First-principles data

Compound & Case & Functional & Remark & Mean energy of the minority-spin Ta d level in the conduction band above the valence band edge [eV] & Minimum energy of the minority-spin Ta d band within the conduction band, measured from the valence-band edge [eV] & top of the spin-minority Ta d states lying in the conduction band relative to the valence band maximum [eV] & Occupancy of the minority-spin Ta d resonance in the conduction band [%] & on-site Ta contribution to the minority-channel Ta d state in the conduction band [%] \\
\hline
Zn$_{2}$SnO$_{4}$ (P$_{4122}$) doped with 3.1×10^21 cm^-3 Ta on Zn sites (12.5% substitution) & periodic neutral impurity centers of point group 1, first coordination shell of 6 O, pristine r2SCAN lattice vectors, non-SOC calculation & HSE06 on r2SCAN geometries & not checked against measurements & 6.61 & 5.86 & 7.34 & 0.0 & 46 \\